Simulation summary

[r2SCAN and r2SCAN+rVV10] AuK₃Se₂ in No. 167: ε∞ = 3.59, phonon contribution to the static permittivity = 2.61, n = 1.89, birefringence magnitude = 0.385, normal-incidence reflectivity from ε∞ = 0.096, electronic polarisability = 22.5 Å³ per formula unit
[r2SCAN + spin-orbit coupling] TeSO₅ in No. 2, positive charge carriers (holes) (remark: The holes are so heavy that they may hop rather than move in bands, which the calculation assumes): thermopower S with 1e+18 carriers/cm³ at 300 K = 672 μV/K, thermopower S with 1e+19 carriers/cm³ at 300 K = 474 μV/K, thermopower S with 1e+20 carriers/cm³ at 300 K = 277 μV/K, thermopower S with 1e+21 carriers/cm³ at 300 K = 85 μV/K
[r2SCAN+rVV10] LaInSe2 in Amm2 (remark: has imaginary modes; without LO-TO splitting): maximum zone-center phonon frequency (no LO-TO splitting) = 203 1/cm
[r2SCAN meta-GGA] CaSnIrO6 in P-31c, at 300 K: median velocity of phonons carrying heat along the worst-conducting direction = 1.5 km/s, κ-weighted median phonon lifetime for transport along the least conductive direction = 17 ps
[r2SCAN + spin-orbit coupling] PtAgF₅ in No. 15 (remark: The undoped crystal's own electrons and holes change the coefficient by 10 μV/K or more up to 10²⁰ per cm³ at 600 K and up to 10²¹ at 900 K, and the second set's often at heavier doping and lower temperature too. Those values, of which some even have their sign reversed, hang on the gap, and on giving electrons and holes the same relaxation time. r2SCAN usually makes a gap too narrow. HSE06 gives these bands a gap of 1.82 eV; The holes are so heavy that they may hop rather than move in bands, which the calculation assumes): thermopower S (undoped, best-conducting direction, 300 K) = -962 μV/K, thermopower S (undoped, best-conducting direction, 600 K) = -562 μV/K, thermopower S (undoped, best-conducting direction, 900 K) = -410 μV/K, intrinsic S at T = 300 K along the principal axis with the second-largest σ = 934 μV/K, intrinsic S at T = 600 K along the principal axis with the second-largest σ = 518 μV/K, intrinsic S at T = 900 K along the principal axis with the second-largest σ = 369 μV/K
[HSE06 + spin-orbit coupling] SnH₅C₂PO₃ in No. 9, electron carriers: thermopower S with 1e+18 carriers/cm³ at 300 K = -571 μV/K, thermopower S with 1e+19 carriers/cm³ at 300 K = -372 μV/K, thermopower S with 1e+20 carriers/cm³ at 300 K = -176 μV/K, thermopower S with 1e+21 carriers/cm³ at 300 K = -28 μV/K
[r2SCAN meta-GGA] ScGeNbO₆ in No. 102, 600 K: frequency at 50% cumulative lattice thermal conductivity = 94 1/cm, frequency at 90% cumulative lattice thermal conductivity = 270 1/cm
[r2SCAN meta-GGA] luzonite Cu₃AsS₄: sum of the elastic compliance constants s11 and s12 at 0 K = 10.8 1/TPa, compliance coefficient S13 (0 K) = -6.60 1/TPa, compliance coefficient S33 (0 K) = 17.5 1/TPa
[HSE06 hybrid DFT] SnPtSe in No. 29: ε∞ = 18.8, n = 4.34, birefringence magnitude = 0.092, normal-incidence reflectivity from ε∞ = 0.391, electronic polarisability = 12.9 Å³ per formula unit
[r2SCAN+rVV10] CrPSe₄ in No. 12, 300 K: 50% thermal conductivity accumulation frequency at 100 nm grain size = 43 1/cm, 90% thermal conductivity accumulation frequency at 100 nm grain size = 118 1/cm
[r2SCAN meta-GGA] cubic magnesium germanide: mass-specific heat capacity at 300 K = 0.581 J/g·K
[r2SCAN meta-GGA] double perovskite ReBa₂LiO₆: per-axis rms displacement of Li atoms from equilibrium at 298 K = 0.145 Å, per-axis rms displacement of Ba atoms from equilibrium at 298 K = 0.086 Å, per-axis rms displacement of Re atoms from equilibrium at 298 K = 0.066 Å, per-axis rms displacement of O atoms from equilibrium at 298 K = 0.094 Å
[r2SCAN meta-GGA] GaNiZrLi in No. 216: mean phonon frequency ⟨ω⟩ for Li atoms = 421 1/cm, mean phonon frequency ⟨ω⟩ for Zr atoms = 177 1/cm, mean phonon frequency ⟨ω⟩ for Ni atoms = 180 1/cm, mean phonon frequency ⟨ω⟩ for Ga atoms = 166 1/cm
[HSE06 + spin-orbit coupling] γ-germanium nitride in No. 227, positive charge carriers (holes): thermopower S with 1e+18 carriers/cm³ at 900 K = 865 μV/K, thermopower S with 1e+19 carriers/cm³ at 900 K = 667 μV/K, thermopower S with 1e+20 carriers/cm³ at 900 K = 468 μV/K, thermopower S with 1e+21 carriers/cm³ at 900 K = 271 μV/K
[r2SCAN meta-GGA] CrB-type vanadium monoboride in No. 63: per-axis rms displacement of V atoms from equilibrium at 0 K = 0.033 Å, per-axis rms displacement of B atoms from equilibrium at 0 K = 0.051 Å
[r2SCAN meta-GGA] Ni₂NdGe₂ in No. 139: F_vib(50 K) = 29 meV atom⁻¹, F_vib(100 K) = 24 meV atom⁻¹, F_vib(200 K) = 4 meV atom⁻¹, F_vib(298 K) = -27 meV atom⁻¹, F_vib(600 K) = -167 meV atom⁻¹, F_vib(1000 K) = -411 meV atom⁻¹